{"formula": "Al3AsP2", "sg": "I-4m2", "case": "lattice fixed to that of Ga3P2As", "xc": "DFT-LDA", "bulk modulus B [GPa]": 93}
{"formula": "ZrC", "sg": "Fm-3m", "case": "on the lattice of NbC", "xc": "DFT (PBEsol)", "bulk modulus B [GPa]": 408, "observed": "unstrained ZrC (rock salt, Fm-3m): bulk modulus 223.1 GPa (single crystal, from stiffness constants)"}
{"formula": "AlC4Cr6Si", "sg": "P-6m2", "xc": "PET-OMat-S (machine-learned potential)", "bulk modulus B [GPa]": 200}
{"formula": "ordered Ge0.875Sn0.125", "sg": "Cm", "xc": "DFT (PBEsol)", "bulk modulus B [GPa]": 62}
{"formula": "NbNiSi", "sg": "F-43m", "xc": "PET-OMat-S (machine-learned potential)", "bulk modulus B [GPa]": 181}
{"formula": "HfO8SnZn4", "sg": "P2/m", "xc": "SevenNet-l3i5 (machine-learned potential)", "bulk modulus B [GPa]": 149}
{"formula": "L12 Fe3Ni", "xc": "SevenNet-0 (machine-learned potential)", "bulk modulus B [GPa]": 171}
{"formula": "ordered AlAs0.5Sb0.5", "sg": "P3m1", "xc": "DFT (PBEsol)", "bulk modulus B [GPa]": 61}
{"formula": "In4P3Sb", "sg": "Amm2", "xc": "PET-MAD-S 1.6+D3(BJ) (machine-learned potential)", "bulk modulus B [GPa]": 60}
{"formula": "CaF2-type CoSi2", "xc": "DFT (PBE)", "bulk modulus B [GPa]": 175, "observed": "CoSi2 (Fm-3m): bulk modulus 158 GPa (298 K, 660 Å film on Si(100), from fitted C11 and C12, Brillouin scattering)"}
{"formula": "ordered Ga0.5Al0.5N", "sg": "P3m1", "xc": "SevenNet-l3i5+D3(BJ) (machine-learned potential)", "bulk modulus B [GPa]": 191}
{"formula": "Ge3Si5", "sg": "Pmm2", "xc": "PET-OMat-S (machine-learned potential)", "bulk modulus B [GPa]": 74}
{"formula": "antifluorite PRh2", "case": "lattice fixed to that of Rh2As", "xc": "DFT (PBEsol)", "bulk modulus B [GPa]": 147}
{"formula": "In3AlP2Bi2", "sg": "R3m", "xc": "DFT (PBEsol)", "bulk modulus B [GPa]": 48}
{"formula": "ClGe2PZr2", "sg": "P4mm", "xc": "PET-MAD-S 1.6 (machine-learned potential)", "bulk modulus B [GPa]": 111}
{"formula": "SeSn6Te5", "sg": "P2/m", "xc": "PET-OMAD-S (machine-learned potential)", "bulk modulus B [GPa]": 47}